First-principles data

With r2SCAN meta-GGA, we obtain for a neutral He interstitial in Cr2AgS4 (I41/amd) (28-atom cell, from the pure elements) (remark: doubtful: the cell, or its vacuum, may be too small for this result) a formation energy of 1.95 eV. With r2SCAN meta-GGA, we obtain for S at the Cl position (SCl) in SrO₆Cl₂ (Fdd2) (1 in 8) a net magnetic moment of the simulation cell (spin only) of 1 μ_B and a maximum site-projected spin moment of 0.240 μ_B. Calculations on Co₄Cu₃ (R3̄m) with PET-OMat-S (machine-learned potential) (remark: without LO-TO splitting) yield an ω_max(Γ) of 294 cm-1. Calculations on the (101̄0) face of Ca₃IrAl₃Si₂ (P6̄2m) (5.9 Å film) with r2SCAN+rVV10 yield a work function of 3.32 eV. With HSE06+D3(BJ), we obtain for Sn₂Pt₂S₅Se₃ (Pm) a computed widest band gap in the vicinity of the Fermi level of 1.124 eV and a computed energy separation between the highest filled and lowest empty states of 1.124 eV. With HSE06 hybrid DFT, we obtain for CdHfN₂ (P3m1) a me* of 0.25 mₑ. Calculations on Nb substituting for Ta in TaS2 (R-3m) (1 in 8) with BEEF-vdW yield an energy of substitution of -0.02 eV. Calculations on Au at the Cu position (AuCu) in NbPtCu₄ (F4̄3m) (1 in 16) with HISS yield a D(E) averaged from about 0.4 eV below to about 0.4 eV above EF of 0.344 states/eV per atom. Calculations on the (010) face of VMoAs₄ (Cm) (9.8 Å film) with r2SCAN meta-GGA yield a γ_surf of 1.45 J m-2. Calculations on In substituting for Sn (site 1 of 2) in TiSn2PtSe8 (P3m1) (1 in 6) with GGA-PBEsol (remark: doubtful) yield a net magnetic moment of the simulation cell (spin only) of 0.000 μ_B and a maximum site-projected spin moment of 0.000 μ_B. Calculations on the (010) face of Zr₃TiVN₅ (Imm2) (8.9 Å film) with HSE06 hybrid DFT (remark: not the ground state; doubtful) yield a spin polarization near EF of -40.21 %. With HSE06 hybrid DFT, we obtain for Zn2AlGa3Se4S4 (P222) a computed bandgap of 2.64 eV. Calculations on HfZrO₄ (I4₁/a) with GGA-PBEsol yield an average volume per atom of 10.9 Å³ per atom. Calculations on CaTiIrGa (F-43m) with r2SCAN meta-GGA (remark: doubtful) yield a me* of 0.96 mₑ. Calculations on a sheet of ZrS2Br2 (C2/m) (3 layers) with HSE06+D3 yield an energy of cleavage of 0.17 J m-2. Calculations on Bi at the Se position (BiSe) (site 3 of 3) in In₄Se₃S (P6₃mc) (1 in 18) with HSE06+D3(BJ) yield a computed widest band gap in the vicinity of the Fermi level of 0.996 eV and a computed energy separation between the highest filled and lowest empty states of 0.000 eV. Calculations on La5Ga4Al (P4/mmm) with vdW-DF2 yield a D(E) averaged from about 0.2 eV below to about 0.2 eV above EF of 0.656 states/eV per atom. Calculations on the (001) surface of IrBiSe (P213) (12.6 Å film) with mTASK yield an ionization potential of 4.42 eV. Calculations on Hg at the Zn position (HgZn) (next to 2 Zn) in Sr₃Zn₃Ga (P1̄) (1 in 12) with HISS yield a D(E) averaged from about 0.4 eV below to about 0.4 eV above EF of 0.523 states/eV per atom. Calculations on a neutral Co vacancy defect (VCo) (next to 6 Co) in Ta₄Co₇Ag (R3̄m) (36-atom cell) with GGA-PBEsol yield a D(E) averaged from about 0.4 eV below to about 0.4 eV above EF of 1.296 states/eV per atom, a spin polarization near EF of -6.32 % and a maximum site-projected spin moment of 0.749 μ_B. With DFT-LDA, we obtain for Se at the As position (SeAs) (site 5 of 6) in Ga₄PAs₃ (Pm) (1 in 12) (remark: doubtful: it includes the strain energy of another functional's geometry) an energy of substitution of 0.39 eV. Calculations on a neutral Sb antisite on the In site (SbIn) (site 6 of 6) in In₆P₂AsSb₃ (Pm) (24-atom cell, from the pure elements) with PET-OMat-S (machine-learned potential) yield a formation energy of 1.15 eV. With r2SCAN meta-GGA, we obtain for SrAu₂SiTe₃Se (P1) a directional harmonic mean hole mass ⟨1/mh*⟩⁻¹ of 0.619 mₑ, a GH of 9.03 GPa, an E_Hill of 23.92 GPa, a VRH Poisson's ratio of 0.324 and a polycrystalline P-wave velocity of 2.327 km s⁻¹. Calculations on Mg₄Zr₄PdAu₃In₄ (P4̄3m) with PET-OMat-S (machine-learned potential) yield a formation energy per atom of -0.37 eV per atom.